[harmonic phonons in HSE06 (as a correction to r²SCAN's)] SiN2 (Pa-3): wavenumber of the lowest-lying q = 0 optical phonon at the HSE06 level (negative for an unstable mode) = 420 1/cm, ω_max(Γ) (HSE06, no LO-TO splitting) = 1085 1/cm, ω_min of primitive-cell-doubling phonons (HSE06, negative if imaginary) = 313 1/cm, wavenumber of the largest imaginary mode at the HSE06 level (written as negative, 0 if absent) = 0 1/cm, highest phonon wavenumber from the HSE06 hybrid functional = 1086 1/cm, first moment of the normalized HSE06 phonon DOS = 686 1/cm
[r²SCAN+rVV10] ZnHf4Se8 (No. 51): mean atomic volume = 23.9 Å³ per atom
[DFT-r2SCAN] MnNiSn (No. 216): modulus of rigidity (G) = 44 GPa, Young's modulus of elasticity = 115 GPa
[DFT-r2SCAN] Rb4Pt3S5 (No. 69): max. principal κL (300 K, BTE, r2SCAN) = 1.61 W/(m·K)
[r²SCAN+rVV10] CdGaSbS (No. 31): mass per unit volume = 5.24 g/cm³, formation energy ΔEcp relative to the most competing phases = 17 meV/atom, cohesion energy = 3.04 eV/atom
[DFT-r2SCAN] TaTcSi (No. 189): phonon-limited resistivity at 300 K along the most conductive direction (r2SCAN) = 78.45 micro-ohm cm, ratio of the largest to the smallest principal resistivity calculated with r2SCAN = 2.60, electrical resistivity due to phonon scattering at 77 K, calculated with Ziman's formula and the r2SCAN functional = 19.76 micro-ohm cm, r2SCAN relative temperature coefficient of the electron-phonon resistivity, d(ln ρ)/dT, at 300 K = 0.368 % per K, Drude relaxation time at 300 K (r2SCAN) = 4.6 fs, r2SCAN plasma frequency = 2.84 eV
[DFT-r2SCAN] AcP (No. 225), temperature: 300: max. principal κL (300 K, BTE, r2SCAN) = 11.31 W/(m·K), κL (avg., isotopically pure, 300 K, r2SCAN-BTE) = 11.31 W/(m·K), 4-phonon to total scattering rate ratio for heat-carrying modes (phonon BTE, r2SCAN, 300 K) = 11.0 %, phonon mean free path at 50% cumulative lattice thermal conductivity at 300 K (BTE, r2SCAN) = 135.6 nm, κL along a at 300 K (BTE, r2SCAN) = 11.31 W/(m·K), BTE-calculated b-direction phonon thermal conductivity κph at 300 K in r2SCAN = 11.31 W/(m·K)
[DFT-r2SCAN] Ga2MoO6 (No. 136): bulk modulus B = 220 GPa
[DFT-HSE06] Te8Se (C2): calculated min. direct gap = 1.01 eV
[DFT-r2SCAN] CeInNSe2 (No. 166): total magnetic moment per atom = 0.00 μ_B/atom
[r²SCAN+rVV10] RbBaAsSe4 (No. 62), (310)-oriented surface: E_surf = 0.29 J/m2
[DFT-r2SCAN] Ca3LaV4O12 (No. 204): largest local moment = 0.90 μ_B, spontaneous magnetization = 0.00 T, absolute DOS spin polarization at EF = 0.00 %, E(lowest non-FM order) − E(FM) = -17 meV per magnetic atom